DFT results

PBE run on Sn₃Hg₃Ni₄ in #10, +1.5% biaxial strain in (001), no Poisson relaxation finished: DOS within ~0.2 eV of E_F = 0.529 states/eV per atom, E_strain = 4.801 meV per atom, mean in-plane normal stress in the tension-positive convention = 2.789 GPa
LDA run on NiPd₂CoFe₄ in #160 finished: DOS within ~0.2 eV of E_F = 1.102 states/eV per atom, spin polarization around the Fermi energy = -66.12 %, maximum spin magnetic moment on a single atom = 2.823 μ_B
PBEsol run on CrB in #63 finished: DOS within ~0.2 eV of E_F = 0.670 states/eV per atom, mean Fermi velocity ⟨v_F⟩ = 3.382 10⁵ m/s, free-carrier plasma energy averaged over all directions = 5.400 eV, ρ × λ (directional average) = 6.525 10⁻¹⁶ Ω m²
PBE run on Co₃Fe₃AsP₂ in #6 finished: DOS within ~0.2 eV of E_F = 0.650 states/eV per atom, spin polarization around the Fermi energy = -72.56 %, maximum spin magnetic moment on a single atom = 2.134 μ_B
PBE+U run on AlFeBi₂O₆ in #12, P = 2 GPa (remark: doubtful: the result may owe much to the strain of another method's geometry) finished: DOS within ~0.2 eV of E_F = 0.032 states/eV per atom, spin polarization around the Fermi energy = 36.25 %, maximum spin magnetic moment on a single atom = 4.217 μ_B
LDA run on WC-type WN, uniaxially strained by +0.8% along [11̄00] finished: DOS within ~0.2 eV of E_F = 0.480 states/eV per atom, mean Fermi velocity ⟨v_F⟩ = 7.402 10⁵ m/s, E_strain = 1.141 meV per atom, uniaxial normal stress (compression negative) = 4.567 GPa
TPSS run on WC-type NbN in #187, uniaxially strained by +2% along [0001] finished: DOS within ~0.2 eV of E_F = 0.092 states/eV per atom
r2SCAN+rVV10 run on Cr₂SbP₂ in #194 finished: DOS within ~0.2 eV of E_F = 0.897 states/eV per atom
optB86b-vdW run on rock-salt NbC in Fm-3m finished: DOS within ~0.2 eV of E_F = 0.370 states/eV per atom, mean Fermi velocity ⟨v_F⟩ = 8.024 10⁵ m/s
PBEsol run on PbNbSr₂O₆ in #123 finished: DOS within ~0.2 eV of E_F = 0.060 states/eV per atom
rVV10 run on Ga3AsSb2 in P3m1 (remark: doubtful) finished: DOS within ~0.2 eV of E_F = 0.045 states/eV per atom
PBEsol run on CoNiTe2 in P-3m1, -2% uniaxial strain along [0001] finished: DOS within ~0.2 eV of E_F = 0.780 states/eV per atom, mean Fermi velocity ⟨v_F⟩ = 3.425 10⁵ m/s, E_strain = 3.101 meV per atom, uniaxial normal stress (compression negative) = -2.808 GPa
MS2 run on Ge₂SbGaTe₅ in #156, biaxially strained by +1.5% in the (0001) plane (remark: doubtful) finished: DOS within ~0.2 eV of E_F = 0.231 states/eV per atom
r²SCAN run on MoNbRu2 in I4/mmm finished: DOS within ~0.2 eV of E_F = 1.158 states/eV per atom, mean Fermi velocity ⟨v_F⟩ = 4.534 10⁵ m/s
PBEsol run on ordered Ga₀.₈Al₀.₂Bi in #82, same cell size and shape as Ga₄AlSb₅ (remark: doubtful) finished: DOS within ~0.2 eV of E_F = 0.035 states/eV per atom
PBEsol run on hexagonal close-packed Ru finished: DOS within ~0.2 eV of E_F = 0.767 states/eV per atom, mean Fermi velocity ⟨v_F⟩ = 6.976 10⁵ m/s